| Formula | Symmetry | Case | Theory | Atomic volume [Å³/atom] |
|---|---|---|---|---|
| Sn2S3Se | P3m1 | -3.6% biaxial strain in the (0001) plane | r2SCAN+D3(BJ) | 23 |
| AgGaO₄Zn₂ | #10 | - | DFT (PBEsol) | 11 |
| HfSnO4 | P21/c | - | DFT (PBE) | 13 |
| SiC2 | P-3m1 | +1% biaxial strain in the (0001) plane | Tersoff (force field) | 10 |